First-principles data

Formula, Space group, Case, Functional, Remark, Result
isolated neutral Mn–In atom pair, -, "lowest electronic state found, relative to the separate atoms", scalar-relativistic ωB97M-V, not checked against measurements, interatomic potential energy U(r) at r = 0.3 Å 7874.0 eV; interatomic potential energy U(r) at r = 0.35 Å 5300.8 eV; interatomic potential energy U(r) at r = 0.4 Å 3700.9 eV; interatomic potential energy U(r) at r = 0.45 Å 2673.0 eV; interatomic potential energy U(r) at r = 0.5 Å 1971.1 eV; interatomic potential energy U(r) at r = 0.6 Å 1057.9 eV
alpha-Ge, -, "lattice vacancy, at the measured lattice, charge -3, spin 1/2, about C1 symmetry, nucleus: Ge with 3 Ge at 2.49 to 2.54 Å, 3.19 Å from the atom with the most spin", PBEsol on HSE06 geometries, probably depends on the cell's size; sensitive to the k-mesh; the isotropic part lacks core polarization, a_iso(⁷³Ge) -92.6 MHz; anisotropic ⁷³Ge hyperfine coupling constant b (A∥ = a + 2b) -2.98 MHz
individual molybdenum atom on otherwise adsorbate-free silicon (100) with rows of buckled dimers forming a p(2×2) structure, -, -, r2SCAN+rVV10, "this method missed its lab check on metal adatoms; it lies within the top layers, so is no ordinary adatom", adatom binding energy relative to the free atom (negative = bound) -4.281 eV
α-Al2O3, -, H interstitial, HSE06, -, highest thermodynamically stable charge state 1 e; lowest charge state that is stable -1 e
the gas-phase dissociative electron attachment e⁻ + ZrCl3(dmp) → ZrCl2(dmp)⁻ + Cl, -, dmp: 3-dimethylaminopropyl, PBE0-D3(BJ)//ωB97X-D3(BJ), not checked against measurements, "E_th (thermochemical, 0 K) 4.56 eV"
interstitial H near the interface of pseudomorphic Si0.5Ge0.5 on Si(001), -, "4.1 Å into the Si from interface 1, bonded to 2 Si at charge +1, bonded to 1 Si at charge -1", HSE06, one site in one model, "net spin magnetic moment in charge state +1 0.00 μ_B; nearest-neighbour distance of the H atom (H–Si), q = +1 1.587 Å; IAO charge of the H atom, charge state +1 -0.14 e"
orthorhombic TiSi2, Fddd, "W-for-Si substitution, with a the shortest axis and c the longest", RPBE + defect scattering theory, not checked against measurements, orientationally averaged specific residual resistivity (dilute limit) 27.7 μΩ cm per at.%
polar Pca2₁ phase of HfO2 with 6.25 cat.% La and compensating vacancies on 1.56% of O sites, -, "stress-free, one quasi-random Hf30La2O63 cell, uniform polarization reversal with the polar and spacer layers swapping roles", r2SCAN, the same calculation in r2SCAN+rVV10 missed its lab check; another path to the same state is lower; real films switch at far lower fields, "forward-switching intrinsic E_c, from the steepest gradient of the energy–polarization path 11.5 MV/cm; intrinsic switching field from the maximum slope of the energy path, backward 8.4 MV/cm"
the transition state of the gas-phase abstraction Mo(PhEt)2 + H → Mo(cyclo[C(CH2CH2)CHCHCHCHCH])(PhEt) + H2, -, doublet path; PhEt: ethylbenzene, ωB97X-D3(BJ), -, C-H distance (breaking bond) 1.38 Å; Mayer bond order of the breaking C–H bond 0.45; interatomic distance of the nascent H-H bond 0.93 Å; MBO of the forming H–H bond 0.54
a-InGaZnO (In:Ga:Zn = 5:1:6), -, "18 O atoms (those within 4 Å of the defect) at an O vacancy holding one H (charge -1; as H on metal; the missing O was bonded to 2 In and 2 Zn; nearest metals Zn at 1.8 Å, In at 2.0 Å, Zn at 2.3 Å, In at 2.7 Å and In at 3.7 Å)", r2SCAN, "not checked against measurements; a learned potential made the glass; it may ionize in a larger cell; metals trap two of the electrons, and in HSE06 such forms are almost never as stable as charge +1; without the cell's charged background, about 0.2 eV higher per unit of positive charge", average initial-state O 1s core-level binding energy shift relative to the same atoms in the defect-free structure -0.14 eV
amorphous InGaZnO4, -, "O atom (bonded to 3 In and 1 Zn; to 2 In and 1 Zn without the defect; 2.65 Å from the defect) at an O vacancy holding two H (charge 0; as two H on metals; the missing O was bonded to 2 In and 1 Zn; nearest metals In at 2.0 Å, In at 2.4 Å, Zn at 3.2 Å, Ga at 3.3 Å and Ga at 3.6 Å)", r2SCAN, such values missed their lab check; a learned potential made the glass, ¹⁷O quadrupolar coupling constant C_Q 2.32 MHz; EFG tensor asymmetry 0.82
reaction Ir(acac)(CO)2* → Ir(CH3C(O)CC(CH3)O)(CO)2* + H* on Ir(111) precovered with 5.6 CO per nm², -, "1.61 nm² cell, acac: acetylacetonate", harmonic transition-state theory on rev-vdW-DF2, this method missed its lab check on clean surfaces' barriers, log10(k_f/s⁻¹) at 200 °C 2.1; log10(k_f/s⁻¹) at 300 °C 3.9; log10(k_f/s⁻¹) at 400 °C 5.2; base-10 logarithm of the per-site reverse rate constant in s⁻¹ at 300 °C and unit coverages -0.8; log10 of the unblocked reaction probability per gas-surface encounter at 300 °C (no blocking by the layer) 0.0
"adsorbed SbBr3 on alpha-cristobalite SiO2(101), 4.9 single SiOH/nm²", -, "coverage 0.61 per nm², intact", rev-vdW-DF2//r2SCAN+rVV10, the same calculation in r2SCAN+rVV10 missed its lab check, binding energy to the surface (negative if bound) -0.62 eV
tetragonal SrCu2Ge2, I4/mmm, r2SCAN structure, LAK + Boltzmann transport with a constant mean free path, the same calculation in r2SCAN missed its lab check, n_H(295 K) from the magnitude of the mean Hall coefficient 9.63 ×10²² cm⁻³; Hall mobility μ_H at 295 K per nanometer of mean free path 0.499 cm²/(V s)
clean (0001) surface of ruthenium, -, "reaction [C5H6O2]H* + Ru(EtCp)2 → [C5H6O2]Ru(EtCp)* + EtCpH (Ru(EtCp)2 = bis(ethylcyclopentadienyl)ruthenium) at a full inhibitor layer of acetylacetone (enol) (bound by Hacac → C5H7O2* + ½ H2; 2.5 per nm²), 1.57 nm² cell, gas at 10 Pa", transition-state theory on r2SCAN+rVV10, "not checked against measurements; the product can fall back, so it assumes a further step that takes 1 s; with estimated vibrations", "log10 of the net rate per site in s⁻¹ at 150 °C, for this reaction in the absence of competing ones -22.6; log10 of the net rate per site in s⁻¹ at 250 °C, for this reaction in the absence of competing ones -20.9; log10 of the net rate per site in s⁻¹ at 350 °C, for this reaction in the absence of competing ones -17.9"
bixbyite In2O3, -, "Fe-for-In substitution, S6-symmetric In site, charge +2, 3 unpaired electrons, no free-carrier scattering", r2SCAN + T-matrix and Boltzmann transport, this method missed its lab check on dopants that give free carriers; the defect's scattering is probably a little low; leaves out scattering by the defect's spin or reorientation; the change in the bonds probably reaches beyond the atoms calculated, critical defect density n_c for a 10% loss of lattice thermal conductivity (LTC) at 300 K 9.3e+19 per cm³
S at the Σ5 (210)[001] symmetric tilt grain boundary in fcc Ag, -, "substituting on the most open Ag site, one solute atom per 0.75 nm²", r2SCAN, this method missed its lab check, energy change on moving the solute from a substitutional site in bulk Ag to the segregation site -0.34 eV
reaction of adsorbed Ta(CH3)3(NH2)Cl2 with adsorbed H to form adsorbed Ta(CH3)2(NH2)Cl2 and CH4 on the N-terminated (10-11) surface of ε-TaN, -, -, rev-vdW-DF2, "the barrier may be far too high, as the path may not begin at the reactant's lowest pose; the path may not begin at the reactant's pose", "Ta-C bond length in the transition state (breaking bond) 2.39 Å; d_TS(C-H), forming bond 1.65 Å; magnitude of the imaginary frequency at the transition state in the rigid-slab approximation 323 cm-1; transition-state net Bader charge of the adsorbate -0.65 e; zero-point energy correction to the forward activation energy -0.06 eV"
amorphous ternary oxide containing gallium and zinc in a mole ratio of 2 to 1, -, "Ga atom (bonded to 4 O; 3.25 Å from the defect) at interstitial H (charge -1; as a hydroxyl; nearest metals Zn at 2.6 Å, Zn at 2.6 Å, Zn at 2.6 Å, Zn at 2.7 Å and Zn at 2.7 Å)", r2SCAN, "not checked against measurements; a learned potential made the glass; metals trap two of the electrons, and in HSE06 such forms are almost never as stable as charge +1; includes a lasting rearrangement of the glass; without the cell's charged background, about 0.2 eV higher per unit of positive charge; with the core hole its sign may differ", "initial-state Ga 1s binding energy relative to the average for gallium in the defect-free film -0.36 eV; ΔE_B(Ga 1s, initial state) with respect to the same site in the defect-free cell -0.05 eV"
isolated neutral Fe–Pb atom pair, -, "lowest electronic state found, head-on collision, by centre-of-mass energy", scalar-relativistic MP2, "not checked against measurements; lacks spin-orbit coupling, which matters here; less sure, as one determinant describes the pair poorly", distance of closest approach at 10 eV 1.676 Å; distance of closest approach at 30 eV 1.433 Å
a 5-layer stack of WSe2 in AbA BcB AbA BcB AbA stacking, -, "sites lettered from the bottom, anions in capitals", r2SCAN+rVV10, not checked against measurements, "difference in mean electrostatic potential at the atomic sites (layer 5 minus layer 4, counted from the bottom) 38.8 mV; Δn_e transferred upwards from layer 4 to layer 5 -1.36 ×10¹² cm⁻²"
bare Cu(100), -, "ordered monolayer of the carboxylic acid C11H5F17O2 (R-COOH → RCOO* + ½ H2, R = 1H,1H,2H,2H-perfluorodecyl), 2.63 molecules per nm², 1 per cell", optB88-vdW on rev-vdW-DF2 geometries, this kind of calculation missed its lab check; such changes were mostly too negative; noisy by about 0.05 eV, work function change upon coating 0.50 eV
solid Ga(BH4)(Me)2, -, "molecular crystal, space group P212121, 4 formula units per primitive cell", PBE0-D4//rev-vdW-DF2, "the same calculation in rev-vdW-DF2 missed its lab check on differences between like compounds; melting and decomposition are ignored; this method overstates metal-organics' vapor pressures, on average over tenfold", log10 of the vapor pressure in Pa at -75 °C -1.5; log10 of the vapor pressure in Pa at -25 °C 1.8; log10 of the vapor pressure in Pa at 25 °C 3.9; T_sub at a vapor pressure of 1 Torr 255 K
monoclinic HfO2, P21/c, "Nb on Hf's site next to a vacancy of O, on the O site with 4 Hf neighbours at a mean 2.20 Å, net spin 1 μB at charge 0 and 2 μB at charge -1", DD-r2SCAN, "such barriers missed their lab check, and real ones can be far lower", "height of the crossing point above the initial-state minimum in the configuration coordinate diagram, electron capture at q = 0 0.20 eV; Marcus barrier for electron capture in charge state 0 0.18 eV"
reaction Ru(tmm)(CO)* → Ru(tmm)* + CO* on Al-terminated RuAl(100), -, tmm: trimethylenemethane, r2SCAN+rVV10//rev-vdW-DF2, the same calculation in rev-vdW-DF2 missed its lab check, barrier height from the adsorbed reactant to the transition state 1.55 eV
aqueous cleavage of the Si-F bond of Si(SiH3)3-F (a cluster model of silicon after a halogen's etch) by water (helped by NH4⁺), -, "3 further explicit waters, etchant at 1 mol/L, direct path with no adduct", ωB97M-V/C-PCM//B3LYP-D4, this method missed its lab check, "ΔG_RC relative to isolated reactants (T = 25 °C) 33.1 kJ mol⁻¹; Gibbs energy at 25 °C of the activated complex (formation of Si–O, rupture of Si–F, 4 hydrogen transfers) taking the separated reactants as zero 96.4 kJ mol⁻¹; G(product complex) − G(separated reactants) at 25 °C 45.4 kJ mol⁻¹"
an O vacancy in amorphous In-Ga-Zn oxide (In:Ga:Zn = 1:1:2), -, 162-atom sample no. 6, HISS + transition-state theory with r2SCAN prefactors, a learned potential made the glass; not checked against measurements, "log₁₀(D / cm² s⁻¹) at 100 °C for E_F = E_CBM, including trapping at q = 0 -22.4; log₁₀(D / cm² s⁻¹) at 200 °C for E_F = E_CBM, including trapping at q = 0 -17.7; log₁₀(D / cm² s⁻¹) at 300 °C for E_F = E_CBM, including trapping at q = 0 -14.7; log₁₀(D / cm² s⁻¹) at 400 °C for E_F = E_CBM, including trapping at q = 0 -12.6"
solid C3H9NOSi (SMILES CC(C)=NO[SiH3]), -, "molecular crystal, space group P21/c, 4 formula units per primitive cell", r2SCAN+rVV10//rev-vdW-DF2, the same calculation in rev-vdW-DF2 missed its lab check on differences between like compounds, static sublimation energy without vibrational contributions 67.4 kJ mol⁻¹; molar sublimation enthalpy Δ_subH_m(298 K) 61.8 kJ mol⁻¹
reaction Mo(N(CH3)2)* → Mo(CH3NCH2)* + H* on Mo(110), -, -, r2SCAN+rVV10//rev-vdW-DF2, this method puts whole depositions too far uphill, reaction energy with each species adsorbed separately -0.87 eV
solid Ti(C8H11)Br3 (C8H11 has SMILES Cc1cc[c-](C)c1C), -, "molecular crystal, space group P-1, 2 formula units per primitive cell", r2SCAN+rVV10//rev-vdW-DF2, the same calculation in rev-vdW-DF2 missed its lab check on differences between like compounds, static sublimation energy without vibrational contributions 108.5 kJ mol⁻¹; molar sublimation enthalpy Δ_subH_m(298 K) 104.4 kJ mol⁻¹
the gas-phase dissociative electron attachment e⁻ + GaMe2Cl → GaMe2 + Cl⁻, -, -, PBE0-D3(BJ)//ωB97X-D3(BJ), not checked against measurements, "E_th (thermochemical, 0 K) 1.14 eV"
"monoclinic Hf0.5Zr0.5O2 (P21/c) alloyed with In and Ta at 6.25% and 6.25% of the metal sites, respectively", -, "stress-free, one quasi-random Hf14Zr14In2Ta2O64 cell", r2SCAN+rVV10, not checked against measurements, "isotropic aggregate bulk modulus, (K_V + K_R)/2 176 GPa; G_VRH 95 GPa"